First-principles data

At the DFT (r2SCAN) level, Y substituting for Nb in Nb3Te (Pm-3n) (1 in 24) shows a density of states within about 0.4 eV of the Fermi level of 0.491 states/eV per atom.
According to r2SCAN+SOC, a neutral Zr-on-Pd antisite in ZrPdSb (Pnma) (24-atom cell) has a density of states within about 0.4 eV of the Fermi level of 0.538 states/eV per atom.
At the DFT (r2SCAN) level, a neutral silver-site vacancy (V_Ag) in AgNiMg2 (No. 225) (32-atom cell) shows a density of states within about 0.4 eV of the Fermi level of 0.413 states/eV per atom.
According to optB88-vdW, L12 Ru3Nb has a density of states within about 0.4 eV of the Fermi level of 1.110 states/eV per atom.
At the hybrid DFT (HSE06) level, a neutral interstitial carbon atom (C_i) in AgAuZr2 (No. 123) (32-atom cell) shows a density of states within about 0.4 eV of the Fermi level of 0.816 states/eV per atom.
According to DFT (PBEsol), a gold-on-zinc substitution (Au_Zn) in Zn2Pt3La2 (No. 11) (1 in 8) has a density of states within about 0.4 eV of the Fermi level of 0.499 states/eV per atom.
According to DFT (r2SCAN), HfZrSn (P4/nmm) has a density of states within about 0.4 eV of the Fermi level of 0.744 states/eV per atom.
According to HISS, a neutral Ni vacancy (next to 6 Fe and 6 Ni) in Fe3PtNi4 (R-3m) (32-atom cell) (remark: doubtful: the run may have ended in a false, metastable or unconverged electronic or spin state) has a density of states within about 0.4 eV of the Fermi level of 0.237 states/eV per atom, a spin polarisation near the Fermi level of -23.50 %, a net spin moment of the cell of 52.78 μB and a largest spin moment on one atom of 3.385 μB.